Calculated properties

Formula & Space group & Case & Method & Remark & Result \\
\hline
ordered In$_{0.5}$Al$_{0.5}$Pb & P4/mmm & - & DFT-PBEsol & - & electronic density of states near the Fermi level (within about 0.2 eV) 0.439 states/eV per atom; mean magnitude of the group velocity on the Fermi surface 10.50 10⁵ m/s; G$_{Hill}$ 10.49 GPa; isotropic Young's modulus in the Voigt–Reuss–Hill (VRH) scheme 29.25 GPa; elastic tensor component C$_{11}$ 56.47 GPa; elastic tensor component C$_{12}$ 42.26 GPa \\
AlPS$_{2}$Te$_{2}$ & P1 & - & DFT-PBEsol & - & electron effective mass m* 0.75 m_0 \\
Fe$_{3}$PtNi$_{2}$ intermetallic & Cmmm & - & MS1 & - & net spin moment 1.70 μB per atom \\
KBeP & P-6m2 & - & DFT-HSE06 & - & bulk modulus 48 GPa \\
magnesium cadmium zinc sulfide (MgCd$_{2}$Zn$_{2}$S$_{5}$) & Imm2 & +1% isotropic strain within the (001) plane & DFT-PBEsol & - & calculated bandgap 1.63 eV \\
silver zinc iodide (Ag$_{2}$ZnI$_{4}$) & P$\bar{4}$2m & - & DFT-r2SCAN & - & formation energy -0.61 eV/atom \\
Au$_{5}$In intermetallic & C2/m & - & DFT-r2SCAN & - & bulk modulus 136 GPa \\
Cs$_{2}$Cd$_{2}$OSe$_{2}$ & C2/m & - & MACE-MPA-0 (machine-learned potential) & - & G$_{Hill}$ 11.11 GPa; isotropic Young's modulus in the Voigt–Reuss–Hill (VRH) scheme 27.61 GPa; Hill-averaged Poisson ratio 0.243; longitudinal acoustic velocity (polycrystalline average) 2.529 km/s; v$_{t}$ (polycrystal) 1.474 km/s; Debye temperature Θ$_{D}$ from the average sound velocity 155.2 K \\
titanium tungsten silicide (TiWSi$_{2}$) & Pmn2$_{1}$ & - & DFT-r2SCAN & - & theoretical density 8.291 g/cm3; nearest-neighbor distance averaged over all atoms 2.509 Å; lattice parameter a 3.980 Å; lattice constant b 6.021 Å; cell parameter along the c axis 4.812 Å; average W-site bond length (7 nearest neighbors) 2.545 Å \\
Lu$_{4}$Pt$_{4}$AlGa intermetallic & C2/m & - & DFT-HSE06 & - & mean atomic volume 20.0 Å^3/atom \\
strontium cadmium nitride (SrCd$_{2}$N$_{2}$) & P$\bar{3}$m1 & - & HLE17 & doubtful: the gap is so narrow that the bands may be crossed or inverted & calculated lowest direct bandgap 0.119 eV \\
Lu2NO & R-3m & - & DFT-HSE06 & without LO-TO splitting & highest phonon wavenumber at q = 0 (without LO–TO splitting) 496 cm-1 \\
Zn5HgO6 & C2/m & - & DFT-HSE06 & - & formation energy -1.13 eV/atom \\
ordered Mo$_{0.5}$W$_{1.5}$Ta & Amm2 & - & TPSS & doubtful: it includes the strain energy of another functional's geometry & formation energy -0.12 eV/atom \\
WRu$_{2}$Cu intermetallic & P4/mmm & - & WC & - & electronic density of states near the Fermi level (within about 0.2 eV) 1.184 states/eV per atom; mean magnitude of the group velocity on the Fermi surface 3.781 10⁵ m/s \\
MoPd$_{3}$ intermetallic & P6$_{3}$/mmc & - & PET-OMAD-S (machine-learned potential) & - & mean atomic volume 14.6 Å^3/atom \\